Simulation summary

cesium thorium iodide Cs₂ThI₆ (space group Fm-3m, No. 225), (1 1 1) slab, 20.6 Å film by PBEsol -> E$_{surf}$ 0.04 J m⁻²
Ti-Co-Pd compound Ti$_2$Co$_2$Pd (space group #127), (101) facet, 5.3-Å-thick slab by EAM (force field) -> E$_{surf}$ 1.65 J m⁻²
(010)-oriented Al$_2$InP$_2$As surface (space group #8), 10.0-Å-thick slab by r2SCAN -> E$_{surf}$ 0.86 J m⁻²
LiScF$_4$ (lithium scandium fluoride) (space group #88), (001) facet, 5.0-Å-thick slab by PET-MAD-S 1.6+D3(BJ) (machine-learned potential) -> E$_{surf}$ 0.66 J m⁻²